Calculated properties

Formula  Theory  Remark  Thermochemical threshold energy at 0 K [eV]
gas-phase dissociative ionization e⁻ + SnCl(NMe2)2 → Sn(NMe2)2⁺ + Cl + 2 e⁻  PBE0-D3(BJ)//ωB97X-D3(BJ)  not checked against measurements  9.36
gas-phase dissociative ionization e⁻ + SnH3Et → SnH3⁺ + C2H5 + 2 e⁻  CCSD(T)//ωB97X-D3(BJ)  not checked against measurements  10.39